NiSi in Pnma, free-standing (001) slab, 0.84 nm thick,, 12 atomic layers, both faces Si-terminated and cut 0.59 Å above the next Ni layer, with 5.9 N atoms/nm² adsorbed in an ordered layer on the top face, 300 K, current along [010]; PBEsol on rescaled r2SCAN geometries (remark: not checked against measurements); ballistic conductance per unit width: 7.37 G₀/nm; area-normalized ballistic conductance: 0.685 ×10¹⁵ S/m²; ballistic conductance per unit area normalised by its bulk value: 1.19; fraction of bulk conductivity at the same constant scattering time: 0.890
bare Cu(111) versus amorphous HfO2 with 6.7 OH per nm², initial uptake of (cyclopentadienyl)tris(dimethylamido)hafnium after the inhibitor methanesulfonic acid (100 Pa; a layer with a one-molecule gap in each cell wherever it stays), precursor at 10 Pa; transition-state theory on rev-vdW-DF2//r2SCAN+rVV10 (no better than guessing on published processes) (remark: this method missed its lab check on sticking probabilities; first steps on ideal surfaces, not a film's selectivity; one patch of a glass that a learned potential made; this approach missed its lab check on selectivity; uptake on Cu(111) is rough; uptake on HfO2 may be too low); base-10 logarithm of the uptake rate on Cu(111) relative to HfO<sub>2</sub> at 150 °C: 16.9
asymmetric 51.7° grain boundary (6 -8 5)/(2 0 -1) (Σ25) in bcc Mo; r2SCAN (remark: not checked against measurements); excess energy of the grain boundary per unit area: 2.03 J m-2
H/Si(111) (1 ML, on-top sites), ordered monolayer of the alkene C6H12 (Si-H* + R-CH=CH2 → Si-CH2CH2R*, R = butyl), 5.21 molecules per nm², 2 per cell; rev-vdW-DF2 (remark: this kind of calculation missed its lab check; such tilts were far too large); mean tilt angle θ of the tails relative to the surface normal: 11 deg
OH-containing amorphous SiO<sub>2</sub> (OH/Si molar ratio 1/6, cell composition Si<sub>36</sub>O<sub>75</sub>H<sub>6</sub>), reaction Si-O + HF → Si-F + H-O of one molecule with one Si-O bond, at one 1.61 Å bond picked as typical, with the attacked Si bonded to 4 O, and the leaving O to 2 Si at an angle of 156° to the bond; PBE0-D3(BJ) on r2SCAN+rVV10 geometries (remark: the glass is a bond-switching model); computed Γ-point band gap of the cell before the molecule is introduced: 8.18 eV; computed Γ–Γ gap of the periodic cell at the reactant-complex geometry: 8.18 eV
single W adatom on one layer of pseudomorphic Ag on Pt(111); transition-state theory on r2SCAN+rVV10 with PBEsol's prefactor (remark: not checked against measurements; the program warned about an electronic state; the slab's magnetism may be an artefact; the added element's arrangement is assumed; only a scale, as the barrier is under 3 kT); single-path hopping rate in the most favorable direction at 25 °C: 6.1e+10 s⁻¹; single-path hopping rate in the most favorable direction at 100 °C: 1.1e+11 s⁻¹; single-path hopping rate in the most favorable direction at 250 °C: 2.2e+11 s⁻¹; single-path hopping rate in the most favorable direction at 400 °C: 3.3e+11 s⁻¹
gas-phase dissociative electron attachment e⁻ + ZrCp(NH2) → Zr(NH2)⁻ + Cp; r2SCAN-D4//ωB97X-D3(BJ) (remark: not checked against measurements); thermodynamic threshold (T = 0 K): 3.98 eV
the gas-phase reaction InH2(NEtMe) → InH2(NHMe) + C2H4; PBE0-D3(BJ) (remark: not checked against measurements); one-step enthalpy of the transition state relative to the reactants at 298 K: 264.4 kJ mol⁻¹; one-step activation entropy at 298 K and 1 bar: 11 J/(mol K)
the gas-phase dissociation RhCp2⁻ → RhCp⁻ + Cp; ωB97M-V//ωB97X-D3(BJ) (remark: not checked against measurements); 0 K dissociation energy: 3.53 eV
gaseous NbCl5 in the saturated vapor over solid Nb2Cl10, molecular crystal, space group P21/c, 2 formula units per primitive cell; r2SCAN-D4//rev-vdW-DF2 (remark: the same calculation in rev-vdW-DF2 missed its lab check on differences between like compounds; melting and decomposition are ignored); mole fraction in the saturated vapor at a total pressure of 1 Torr: 1
gaseous BHBr2⁺, doublet, cation of: dibromoborane; ωB97X-D3(BJ); energy of zero-point vibrations: 0.368 eV
reaction Ir(CH<sub>3</sub>)F<sub>5</sub>* + H* → IrF<sub>5</sub>* + CH<sub>4</sub>* on the Al/Ir-terminated IrAl(110) surface; harmonic transition-state theory on r2SCAN+rVV10//rev-vdW-DF2 (remark: the same calculation in rev-vdW-DF2 missed its lab check on barriers; only an estimate, as no saddle converged); 200 °C forward rate constant per site at unit coverages, log10(k/s⁻¹): 1.2; 300 °C forward rate constant per site at unit coverages, log10(k/s⁻¹): 3.6; 400 °C forward rate constant per site at unit coverages, log10(k/s⁻¹): 5.2; log10(k<sub>rev</sub>/s⁻¹) at 300 °C, per site at unit coverages: -5.4
amorphous gallium zinc oxide with an atomic Ga:Zn ratio of 1:1, O atom (of those within 4 Å) whose 1s level changes most at an O vacancy holding one H (charge +1); LAK on r2SCAN geometries (remark: such values missed their lab check; a learned potential made the glass; some sites include a lasting rearrangement of the glass); mean magnitude of the ¹⁷O quadrupolar coupling constant C_Q over 6 sites: 4.00 MHz; smallest absolute ¹⁷O quadrupole coupling constant C_Q among 6 sites: 2.55 MHz; highest absolute value of C_Q(¹⁷O) across 6 sites: 5.50 MHz; 1σ spread in the magnitude of C_Q(¹⁷O) across 6 sites: 1.19 MHz
clean Rh(111), C atom (in C10H10Co2O4; bonded to C and 2 Co, and to 3 Rh of the surface) of reacted dicobalt hexacarbonyl tert-butylacetylene (split into C10H10Co2O4 (on Rh) and 2 × CO (on Rh)), coverage 1.01 per nm²; RPBE ΔSCF on r2SCAN+rVV10 geometries (remark: not checked against measurements; other products may be lower); core-level C 1s binding-energy shift (relative to C bonded to H, C and 2 Co in gaseous CCTBA, after adding the adsorbate-free surface's work function): -1.04 eV
Pt(acac)2 adsorbed on Si-terminated PtSi(011) (axes b < a < c), acac: acetylacetonate; RPBE//rev-vdW-DF2 (remark: the same calculation in rev-vdW-DF2 missed its lab check); adsorption energy ΔE<sub>ads</sub> (exothermic negative): -0.41 eV; formation energy relative to Pt(s), CH<sub>4</sub>(g), H<sub>2</sub>O(g) and H<sub>2</sub>(g): 13.35 eV
amorphous phase of InGaZnO<sub>4</sub> (270 K/ps quench), O atom (bonded to 3 In and 1 Zn; 2.88 Å from the defect) at an O vacancy (charge +2; the missing O was bonded to 1 In, 1 Ga and 1 Zn; nearest metals In at 2.6 Å, Zn at 2.7 Å, Zn at 2.8 Å, Ga at 2.9 Å and In at 3.1 Å); r2SCAN (remark: not checked against measurements; a learned potential made the glass; includes a lasting rearrangement of the glass; without the cell's charged background, about 0.2 eV higher per unit of positive charge; with the core hole its sign may differ); initial-state chemical shift of the O 1s binding energy from its mean in the defect-free film: 0.35 eV; O 1s binding energy shift in the initial-state approximation, relative to the same atom without the defect: 0.34 eV
MgO in Fm-3m, Zr on Mg's site, charge +2, no free-carrier scattering, 1e20 defects/cm³; r2SCAN + T-matrix and Boltzmann transport (remark: this method missed its lab check on dopants that give free carriers); mean rate of pure mass-difference scattering of phonons by defects at 2 THz: 0.95 ns⁻¹; mean rate of pure mass-difference scattering of phonons by defects at 3 THz: 8.8 ns⁻¹; mean rate of pure mass-difference scattering of phonons by defects at 4 THz: 89 ns⁻¹; mean rate of pure mass-difference scattering of phonons by defects at 6 THz: 110 ns⁻¹; mean rate of pure mass-difference scattering of phonons by defects at 8 THz: 32 ns⁻¹; mean rate of pure mass-difference scattering of phonons by defects at 12 THz: 20 ns⁻¹
reaction cyclo[C(C(C)(CH3))CCC(C)CHCH]* → CH3C(C)C(CC)CHCHCC* on Ru(0001); harmonic transition-state theory on RPBE//rev-vdW-DF2; log10(k<sub>f</sub>/s⁻¹) at 200 °C: 3.8; log10(k<sub>f</sub>/s⁻¹) at 300 °C: 5.5; log10(k<sub>f</sub>/s⁻¹) at 400 °C: 6.7; log10 k<sub>b</sub>(300 °C) in s⁻¹, backward reaction: 6.9
amorphous SiO<sub>2</sub> with 4.1 OH/nm², reaction O-H* + Ru(EtCp)2 → O-Ru(EtCp)* + EtCpH (Ru(EtCp)2 = bis(ethylcyclopentadienyl)ruthenium) at a full inhibitor layer of (dimethylamino)trimethylsilane (bound by SiMe3(NMe2) + H* → SiC3H9* + C2H7N; 2.8 per nm²), 1.45 nm² cell; rev-vdW-DF2//r2SCAN+rVV10 (remark: not checked against measurements; a higher saddle may lie on the way; an unconfirmed saddle; one patch of a glass that a learned potential made; the slab has a lower form); apparent barrier (transition state vs. separated reactants): 3.68 eV; activation energy E<sub>a</sub> referenced to the adsorbed state: 4.23 eV
the gas-phase silylation Ir(EtCp)(chd) + SiH4 → Ir(SiH3)(chd) + EtCpH, EtCpH: 1-ethylcyclopentadiene, chd: 1,3-cyclohexadiene; transition-state theory with Eckart tunneling on PW6B95-D3(BJ)//ωB97X-D3(BJ) (remark: not checked against measurements; in ωB97M-V at 300 °C it's limited by the products' separation, so only an upper bound; part of the path wasn't followed, so the barrier may be higher); log10 k at 100 °C (high-pressure limit, k in cm³ molecule⁻¹ s⁻¹): -35.7; log10 k at 200 °C (high-pressure limit, k in cm³ molecule⁻¹ s⁻¹): -29.4; log10 k at 300 °C (high-pressure limit, k in cm³ molecule⁻¹ s⁻¹): -25.4; log10 k at 400 °C (high-pressure limit, k in cm³ molecule⁻¹ s⁻¹): -22.7
one CH4 molecule on free-standing monolayer h-BN with a triangular nine-atom hole (six B and three N) whose 9 rim atoms each carry one H; HSE06-D3(BJ) on r2SCAN+rVV10 geometries (remark: r2SCAN+rVV10 missed its lab check on the few such cases measured; partly strain, at r2SCAN+rVV10's lattice constant); energy at the translocation transition state relative to the isolated gas species and membrane: 0.069 eV; energy barrier E<sub>b</sub> for crossing the membrane from the physisorption well: 0.251 eV
the aqueous cleavage of the Ga-O bond of Ga(OH)2(H2O)-OGa(OH)2(H2O) (a cluster model of Ga2O3) by two HF, 3 further explicit waters, etchant at 1 mol/L, its parts already together, a path on which the metal first binds the new group; LC-ωPBE-D3(BJ)/SMD//B3LYP-D4 (remark: this method missed its lab check; includes the metal's uptake of water; the metal may hold too few waters; forms with a further bridge, which can be much lower, were left out); relative free energy of the product complex (PC) at 25 °C, with the sum of the isolated reactants set to zero: -27.9 kJ mol⁻¹
2H-AlN, Al-site P, in its lowest form at each charge; HSE06 (remark: not checked against measurements); lowest of the three principal elastic dipole components, charge +2, Fermi level pinned to the VBM (positive = lattice dilation): -12.9 eV; second-largest principal value of the elastic dipole tensor P<sub>ij</sub> at q = +2 with the Fermi level at the valence band edge (positive sign for expansion): -12.9 eV; largest eigenvalue of the defect force-dipole tensor at charge +2, with the Fermi level at the valence band edge (positive when the defect expands the lattice): 6.2 eV
gaseous MoSF4, name: tetrafluorosulfidomolybdenum; binary-encounter-Bethe (BEB) theory on Hartree-Fock orbitals with an ωB97M-V threshold (remark: not checked against measurements; Hartree-Fock's electronic state may differ from DFT's); Maxwellian-averaged ionization rate coefficient at an electron temperature of 2 eV: 7.3e-17 m³/s; Maxwellian-averaged ionization rate coefficient at an electron temperature of 3 eV: 8.1e-16 m³/s; Maxwellian-averaged ionization rate coefficient at an electron temperature of 5 eV: 7e-15 m³/s; Maxwellian-averaged ionization rate coefficient at an electron temperature of 10 eV: 4.7e-14 m³/s
clean (-111)-oriented monoclinic HfO<sub>2</sub> surface, C atom (in C4F5; bonded to 2 C and F) of reacted hexafluorobutadiene (split into C4F5 (on Hf and O) and F (on Hf)), coverage 0.76 per nm²; r2SCAN on r2SCAN+rVV10 geometries (remark: other products may be lower; less sure, as electrons probably drifted into a level that the hole pulls down); atoms-in-molecules (AIM) charge on C with the core vacancy present and its charge counted: -0.51 e; screening electrons gained by the adsorbate with the core hole (Bader count, which overstates charge transfer): 0.20
first transition state in the aqueous cleavage of the Si-Si bond of SiH2(OH)-Si(OH)3 (a cluster model of silicon) by HF2⁻, 3 further explicit waters, etchant at 1 mol/L, associative path; at this point: Si-F forms and H transfer; ωB97M-V/SMD//B3LYP-D4; WBI(Si–Si_leaving): 0.85; IAO-derived charge of the silicon center: 0.70 e; IAO charge on the leaving Si: 1.53 e; WBI(Si–F, forming): 0.09
the gas-phase dissociative ionization e⁻ + InMe2(acac) → InMe2⁺ + acac + 2 e⁻, acac: acetylacetonato; ωB97M-V//ωB97X-D3(BJ) (remark: not checked against measurements); thermodynamic threshold (T = 0 K): 9.93 eV
gaseous BCl(NMe2), name: chloro(dimethylamido)boron; ωB97M-V//ωB97X-D3(BJ); energy change on structural relaxation of the cation after vertical ionization: -1.48 eV; E(anion, optimized) − E(anion, neutral geometry): -0.43 eV
3C-SiC in F-43m, Si-site B, 3C polytype, charge 0, spin 1/2, about C3v symmetry, nucleus: C with 1 B at 1.65 Å and 3 Si at 1.91 Å, 3.12 Å from the atom with the most spin, mean of 3 alike; HSE06; ¹³C Fermi contact term a: 8.48 MHz; ¹³C anisotropic hyperfine parameter b (A∥ = a + 2b): 3.78 MHz; spin-up minus spin-down electron count in the atom's Voronoi cell: 0.033 electrons; s-projected spin magnetization within the atom's PAW sphere: 0.002 electrons; p-orbital spin population in the atom's PAW sphere: 0.019 electrons
reaction ZrF<sub>3</sub>Cl(g) + e⁻ → ZrF<sub>3</sub>⁺(g) + Cl⁻(g) + e⁻; CCSD(T)//ωB97X-D3(BJ) (remark: not checked against measurements); thermodynamic threshold (T = 0 K): 9.49 eV
(0001) face of wurtzite-structure ZnO after hydroxylation, carrying 5.6 OH bridges per nm², O atom (bonded to Mo) of intact adsorbed MoO2Cl2, coverage 0.92 per nm²; r2SCAN+rVV10 (remark: the slab has an unscreened polarization field; partly dissociated, with a bond stretched by over 18%; a bond of the surface opens); length of the O–Mo bond: 1.68 Å; height relative to the topmost heavy atom of the surface before adsorption: 3.0 Å
amorphous In-Ga-Zn-O (In:Ga:Zn = 2:3:1), In atom (bonded to 5 O at 2.09 to 2.21 Å), defect-free, quenched sample 1; r2SCAN (remark: such values missed their lab check, which had only other elements; a learned potential made the glass); ¹¹⁵In NMR quadrupolar coupling parameter C_Q: 323 MHz; asymmetry parameter of the nuclear quadrupole interaction: 0.30